Calculated properties

compound; space group; case; theory; remark; result
gaseous MnI(CO)5; -; name: pentacarbonyliodomanganese; ωB97M-V//ωB97X-D3(BJ); -; r_rms (added-electron orbital, anion at its optimized geometry) 2.2 Å
hydrogenated a-SiC containing 42 atom % H (Si40C44H60 supercell); -; reaction Si-C + NH3 → Si-NH2 + H-C of one molecule with one Si-C bond, at one 1.88 Å bond picked as typical, with the attacked Si bonded to 4 C, and the leaving C to 2 H and 2 Si at angles of 107°, 108° and 111° to the bond; transition-state theory on r2SCAN+rVV10; "not checked against measurements; the glass is a bond-switching model; no tunnelling or back reaction"; "log10 of the pre-exponential factor in s⁻¹ at 25 °C, including the zero-point contribution 10.9; base-10 logarithm of the unimolecular rate constant in s⁻¹ for reaction of the pre-reactive complex at 400 °C -17.9; decadic logarithm of the rate in s⁻¹, normalised per bond, with the dissolved molecules in equilibrium with 1 bar of gas at 400 °C -21.5; log10 of the pre-exponential factor in s⁻¹ at 400 °C, including the zero-point contribution 11.0; base-10 logarithm of the unimolecular rate constant in s⁻¹ for reaction of the pre-reactive complex at 900 °C -5.6; decadic logarithm of the rate in s⁻¹, normalised per bond, with the dissolved molecules in equilibrium with 1 bar of gas at 900 °C -9.9"
transformation of HF plus GeH2(OH)(GeH3) into H2O plus GeH2F(GeH3) under aqueous conditions; -; undissociated molecules at 1 mol/L in pure water, no explicit solvent; ωB97M-V/SMD//B3LYP-D4; "checked against only a few measurements; the continuum hydrates HF too weakly"; "reaction free energy at 25 °C -34.3 kJ mol⁻¹; electronic reaction energy -41.4 kJ mol⁻¹"
an α-In2Se3-type monolayer of Ga2Se3; -; at +4% biaxial strain, in a form with sixfold metals and the middle anion moved along a lattice vector, on the polar form's lattice; r2SCAN+rVV10; not checked against measurements; total energy minus that of the polar structure -43.50 meV per 5-atom cell
aqueous cleavage of the Si-O bond of Si-OH at a corner of the cube Si8O12, whose other corners bear H (a cluster model of SiO2) by HF2⁻; -; 3 further explicit waters, etchant at 1 mol/L, associative path; r2SCAN-D4/SMD//B3LYP-D4; "this method missed its lab check; in ωB97M-V/SMD it lies below a neighboring minimum, so is no barrier from that side"; relative Gibbs energy of TS1 (Si-F bond forming and H transfer, 25 °C, separated reactants taken as zero) 2.6 kJ mol⁻¹
Ni3Si (trinickel silicide); Pm-3m, no. 221; N interstitial (N_{i}), most stable site, N next to 6 Ni, N taken from N2 gas; PBEsol on rescaled r2SCAN geometries; not checked against measurements; "solution energy without ZPE correction 1.64 eV; ΔE_sol (with r2SCAN ZPE correction) 1.70 eV"
oxygen interstitial defect in a-In-Zn-O, In/Zn = 1/1; -; -; HISS; "a learned potential made the glass; not checked against measurements, and a related check on crystals missed"; "standard deviation of the (0/-2) charge transition level over sites 0.13 eV; standard deviation over sites of the (0/-2) transition level above the valence band maximum 0.15 eV"
melt-quenched amorphous InGaZnO4 (quench rate 270 K/ps); -; "Zn atom (bonded to 4 O; 3.55 Å from the defect) at an O vacancy holding two H (charge +2; as one H on metal and a hydroxyl; the missing O was bonded to 2 In and 1 Ga; nearest metals Ga at 1.8 Å, In at 2.4 Å, Zn at 2.9 Å, In at 3.0 Å and In at 3.7 Å)"; HSE06 on r2SCAN geometries; "such values missed their lab check; a learned potential made the glass"; ⁶⁷Zn NMR quadrupolar coupling parameter C_Q 28.9 MHz